1. Ge2PdPt in Pmn2_1: LDA (VWN) (remark: doubtful: it includes the strain energy of another functional's geometry) E_mix (ref. PtGe and PdGe, both Pnma) -12.84 meV atom⁻¹